When the gas-phase dissociation MeN=CH2 → H2CN + CH3 (parent molecule: N-methylmethanimine) is calculated with PBE0-D3(BJ)//ωB97X-D3(BJ) (remark: not checked against measurements), the bond dissociation energy at 0 K is 3.01 eV.

We ran B2GP-PLYP-D3(BJ)//ωB97X-D3(BJ) on the gas-phase dissociation Ru(allyl)2(CO) → Ru(allyl)(CO) + allyl (remark: not checked against measurements) and found that its bond dissociation energy at 0 K is 3.12 eV.

When the gas-phase dissociation Zr(SiMe3)Cl3 → ZrCl3 + SiMe3 is calculated with PBE0-D3(BJ)//ωB97X-D3(BJ) (remark: not checked against measurements), the bond dissociation energy at 0 K is 2.37 eV.

When GeCl2I2 → GeCl2I + I (gas phase) is calculated with r2SCAN-D4//ωB97X-D3(BJ) (remark: not checked against measurements), the bond dissociation energy at 0 K is 2.33 eV.

We ran B2GP-PLYP-D3(BJ)//ωB97X-D3(BJ) on CFBrI2 → CBrI2 + F (gas phase) (remark: not checked against measurements) and found that its bond dissociation energy at 0 K is 4.19 eV.

When the gas-phase dissociation Ta(NtBu)(NMe2)2 → Ta(NMe2)2 + NtBu is calculated with PBE0-D3(BJ)//ωB97X-D3(BJ) (remark: not checked against measurements), the bond dissociation energy at 0 K is 5.90 eV.

We ran PBE0-D3(BJ)//ωB97X-D3(BJ) on the gas-phase dissociation HfMeF → HfMe + F (remark: not checked against measurements; the spin-orbit correction may lower a closed shell slightly too much) and found that its bond dissociation energy at 0 K is 6.67 eV.

When the gas-phase dissociation POI2 → POI + I is calculated with ωB97M-V//ωB97X-D3(BJ) (remark: not checked against measurements), the bond dissociation energy at 0 K is 0.46 eV.

When AlH3(OH2) → AlH2(OH2) + H (gas phase) is calculated with ωB97M-V//ωB97X-D3(BJ) (remark: not checked against measurements), the bond dissociation energy at 0 K is 3.80 eV.

When the gas-phase dissociation GaH2Et → GaHEt + H is calculated with B2GP-PLYP-D3(BJ)//ωB97X-D3(BJ) (remark: not checked against measurements), the bond dissociation energy at 0 K is 3.34 eV.

When the gas-phase dissociation ZrCpCl → ZrCl + Cp is calculated with ωB97M-V//ωB97X-D3(BJ) (remark: not checked against measurements; a ground state's spin is unsure), the bond dissociation energy at 0 K is 4.98 eV.

We ran PBE0-D3(BJ)//ωB97X-D3(BJ) on the gas-phase dissociation GeH3(NEt2) → GeH2(NEt2) + H (remark: not checked against measurements) and found that its bond dissociation energy at 0 K is 3.18 eV.

We ran PBE0-D3(BJ)//ωB97X-D3(BJ) on the loss of SiCl3 from Co(SiCl3)(CO) to give Co(CO) in the gas phase (remark: not checked against measurements) and found that its bond dissociation energy at 0 K is 3.01 eV.

We ran PBE0-D3(BJ)//ωB97X-D3(BJ) on the gas-phase dissociation SiMeBr2 → SiBr2 + CH3 (remark: not checked against measurements) and found that its bond dissociation energy at 0 K is 2.17 eV.

We ran B2GP-PLYP-D3(BJ)//ωB97X-D3(BJ) on the gas-phase dissociation TeCl(NH2) → TeCl + NH2 (remark: not checked against measurements) and found that its bond dissociation energy at 0 K is 2.31 eV.

We ran CCSD(T)//ωB97X-D3(BJ) on the gas-phase dissociation SiCl2Br → SiCl2 + Br (remark: not checked against measurements) and found that its bond dissociation energy at 0 K is 2.06 eV.

When SiCl2(NCO) → SiCl(NCO) + Cl (gas phase) is calculated with B2GP-PLYP-D3(BJ)//ωB97X-D3(BJ) (remark: not checked against measurements), the bond dissociation energy at 0 K is 2.88 eV.

We ran ωB97M-V//ωB97X-D3(BJ) on the gas-phase dissociation Si(vinyl)F2 → Si(vinyl)F + F (remark: not checked against measurements) and found that its bond dissociation energy at 0 K is 4.87 eV.

We ran ωB97M-V//ωB97X-D3(BJ) on the gas-phase dissociation BMe2 → BMe + CH3 (remark: not checked against measurements) and found that its bond dissociation energy at 0 K is 3.12 eV.

When the loss of NH3 from Ni(CO)3(NH3) to give Ni(CO)3 in the gas phase is calculated with ωB97M-V//ωB97X-D3(BJ) (remark: not checked against measurements), the bond dissociation energy at 0 K is 0.54 eV.

When the gas-phase dissociation CoCl2(PMe3) → CoCl2 + PMe3 is calculated with r2SCAN-D4//ωB97X-D3(BJ) (remark: not checked against measurements), the bond dissociation energy at 0 K is 1.48 eV.

We ran PBE0-D3(BJ)//ωB97X-D3(BJ) on the loss of N2 from Mo(CO)(N2) to give Mo(CO) in the gas phase (remark: not checked against measurements; a ground state's spin is unsure) and found that its bond dissociation energy at 0 K is 0.90 eV.

When the gas-phase dissociation TaF4(OtBu) → TaF4 + OtBu is calculated with PBE0-D3(BJ)//ωB97X-D3(BJ) (remark: not checked against measurements), the bond dissociation energy at 0 K is 4.67 eV.

When the gas-phase dissociation ZrCl3(acac) → ZrCl3 + acac (acac: acetylacetonato) is calculated with ωB97M-V//ωB97X-D3(BJ) (remark: not checked against measurements), the bond dissociation energy at 0 K is 5.14 eV.